- MgY2Se3, (001) film, about 9 Å thick (on the ordered crystal's own axes), with Dy for the outermost Y: PBEsol (remark: doubtful) dNN between a substituted site and the rest of the film 2.773 angstrom
- Zr3Ag5 intermetallic, (110) film, about 7 Å thick, with gold in place of the outermost silver: PBEsol (remark: doubtful: a label or description may not fit the structure that was computed) dNN between a substituted site and the rest of the film 2.793 angstrom